* Y4Rh3Pt9 intermetallic (Pm-3m, No. 221): r2SCAN meta-GGA shear modulus 80 GPa, Young's modulus 208 GPa
* V2SiO4 (Pmma): r2SCAN meta-GGA volume 10.0 Å³/atom
* Ti13S24 (P-1): r2SCAN meta-GGA bulk modulus 46 GPa
* HfNi intermetallic (Pnma, No. 62): r2SCAN meta-GGA volume 16.0 Å³/atom